compound & symmetry & method & B0 [GPa] \\
\hline
Mo2Tc2O13 & Cmc21 & r²SCAN+U+rVV10 & 24 \\
TaNbB2 & Amm2 & r2SCAN & 287 \\
Al5O3N3 & Pmm2 & r2SCAN & 134 \\
Na3W7N12 & P-31m & r2SCAN & 217 \\
Ti5Si3O & P63/mcm & r2SCAN & 173 \\
La2Pt & Pnma & r2SCAN & 52 \\
YSn2O3Cl & P4/nmm & r²SCAN+rVV10 & 50 \\
KSr2Mg2S2F5 & I4/mmm & r²SCAN+rVV10 & 66 \\
LuIn3O6 & R32 & r2SCAN & 173 \\
WReSi4 & P4/mmm & r2SCAN & 239 \\
CeTe2O6 & Pbcn & r2SCAN & 44 \\
Hf12Re5Os4Ag5 & P4/mmm & r2SCAN & 179 \\
YNi3Zn9 & C2/m & r2SCAN & 117 \\
Ba4Cu3O6F2 & I4/mmm & r²SCAN+U & 95 \\
CaMg30CrO32 & P4/mmm & r²SCAN+U & 164 \\
Ru4Pt2Ga7 & I4/mmm & r2SCAN & 204 \\
Li3V(SO4)3 & P-1 & r2SCAN & 21 \\
Cs2B3C15 & P63/mmc & r2SCAN & 91 \\
Li2Sm2Ge3 & Cmcm & r2SCAN & 69 \\
AgBi8Sc7(BO3)16 & P-1 & r2SCAN & 144 \\
Ag6Mn5AuF36 & P-1 & r²SCAN+U & 31 \\
Na9Ir8O24 & R-3 & r2SCAN & 91 \\
In2SiO4F2 & Pnma & r2SCAN & 145 \\
Zn4Al6S13 & I-43m & r2SCAN & 60 \\